ωB97M-V//ωB97X-D3(BJ) gives gaseous SbF4 (name: antimony tetrafluoride) a F(2p) character of the attached electron's orbital at the anion's equilibrium geometry of 49 %, a Sb(5s) character of the attached electron's orbital at the anion's equilibrium geometry of 30 %, a Sb(5p) character of the attached electron's orbital at the anion's equilibrium geometry of 18 % and an excess-electron orbital RMS radius (optimised anion) of 1.9 Å.